Calculated properties

Formula  Space group  Functional  Voigt–Reuss–Hill shear modulus [GPa]  Elastic constant C44 [GPa]  Transverse sound velocity vt of the polycrystalline aggregate [km/s]
LiZnP  F-43m  GGA-PBEsol  55.53  60.40  3.837